[GFN1-xTB (tight binding)] Ti2MgO4 (#141): electronic density of states near the Fermi level (within about 0.4 eV) = 0.944 states/eV per atom
[HSE06@PBE] BiPO4 (Cmcm): calculated lowest direct band-gap energy E_dir = 5.451 eV
[DFT (r2SCAN)] ordered NbAs0.5P0.5 (#9): length of lattice vector a = 9.611 Å, b lattice parameter = 9.611 Å, unit cell dimension c = 6.279 Å
[HSE06@PBE] tetragonal SiS2 (I-42d), (110) surface, 10.0 Å film: calculated bandgap energy = 3.57 eV
[PBE0] AlMg3BS6 (#31): calculated bandgap energy = 4.37 eV
[DFT-PBEsol] β-MnO2 (P42/mnm) (remark: not the ground state; doubtful): electronic density of states near the Fermi level (within about 0.2 eV) = 0.213 states/eV per atom, spin polarization P close to the Fermi level = 75.55 %
[DFT-PBE] Fe8NiCo3 (#221), germanium replacing iron (GeFe), 1 out of 16: electronic density of states near the Fermi level (within about 0.4 eV) = 0.801 states/eV per atom, spin polarization P close to the Fermi level = -51.31 %, net μ_spin per cell = 51.37 μB, maximum atom-resolved spin moment = 2.805 μB
[PET-OMat-S (machine-learned potential)] RuCuAl4 (R-3m): G_Hill = 30.94 GPa, VRH Young's modulus = 84.50 GPa, elastic tensor component C11 = 144.9 GPa, elastic tensor component C12 = 82.28 GPa, elastic tensor component C13 = 81.84 GPa, elastic tensor component C33 = 163.4 GPa
[DFT (r2SCAN)] PtCoGeSi(010) surface (#26), film 12.1 angstroms in thickness: electronic density of states near the Fermi level (within about 0.2 eV) = 0.323 states/eV per atom
[TPSS] Mg2PbI3Br3 (#6): directionally averaged hole effective mass (harmonic mean) = 1.440 mₑ
[DFT (r2SCAN)] TaHf2C3 (#71): electronic density of states near the Fermi level (within about 0.2 eV) = 0.207 states/eV per atom
[HSE03] Tl2O (#166), two-dimensional (2D) nanosheet, 2-layer slab: calculated lowest direct band-gap energy E_dir = 1.215 eV
[DFT-PBE] α-MoO3 (#62), two-dimensional (2D) nanosheet, 2-layer slab: IP = 8.44 eV; vs experimental value: MoO3 (Pnma): ionisation energy = 9.5 eV
[DFT (r2SCAN)] eta2-CuAl(100) surface, film 15.9 angstroms in thickness: electronic density of states near the Fermi level (within about 0.2 eV) = 0.207 states/eV per atom
[MACE-MPA-0+D3(BJ) (machine-learned potential)] VTaMgO6 (#38): G_Hill = 18.42 GPa, VRH Young's modulus = 50.33 GPa, highest phonon frequency at q = 0 for the cell used in the calculation = 940.5 cm⁻¹, enthalpy of mixing ΔH_mix from the Amm2 end members MgV2O6 and MgTa2O6 = 13.37 meV per atom, Poisson's ratio (Voigt–Reuss–Hill average) = 0.366, v_L (polycrystal) = 4.665 km s⁻¹
[DFT (LDA)] CrTa3Te7Se, two-dimensional (2D) nanosheet: average nearest-neighbor distance = 2.615 Å, thickness between the outermost atoms = 3.978 Å, length of lattice vector a = 3.520 Å, b lattice parameter = 11.96 Å, mean nearest-neighbour (NN) distance of selenium for a coordination number of 3 = 2.448 Å, mean nearest-neighbour (NN) distance of tellurium for a coordination number of 3 = 2.751 Å
[DFT (LDA)] AlBN2 (P-4m2), Si substituting for Al, 1 in 8 (remark: doubtful: it includes the strain energy of another functional's geometry): substitution energy = 1.77 eV
[DFT (r2SCAN)] W2MoO9 (#65) (remark: doubtful: the cell and its end members may not have kept one structure): enthalpy of mixing ΔH_mix from the P6/mmm end members WO3 and MoO3 = 0.950 meV per atom
[DFT-PBE] BiSi2NbO8 (#119): length of lattice vector a = 6.884 Å, unit cell dimension c = 6.023 Å, mass per unit volume = 5.654 g/cm3, average nearest-neighbor distance = 1.756 Å, minimum interatomic distance = 1.650 Å
[DFT-PBEsol] SnIn (#221), aluminum replacing indium (AlIn), 1 out of 16 (remark: doubtful): substitution energy = 0.29 eV
[DFT-PBEsol] GeSi2O6 (#5): length of lattice vector a = 8.666 Å, b lattice parameter = 4.931 Å, unit cell dimension c = 5.511 Å, mass per unit volume = 3.170 g/cm3, average nearest-neighbor distance = 1.639 Å, conventional-cell β = 90.64 °
[rev-vdW-DF2] Al10MoNb (#148): electronic density of states near the Fermi level (within about 0.4 eV) = 0.229 states/eV per atom
[DFT-PBEsol] LiAg (P4/mmm) (remark: doubtful: the cell and its end members may not have kept one structure): enthalpy of mixing ΔH_mix with respect to pure Fm-3m lithium and Fm-3m silver = -182.8 meV per atom
[r2SCAN+SOC] VTa2B6 (#166): electronic density of states near the Fermi level (within about 0.4 eV) = 0.384 states/eV per atom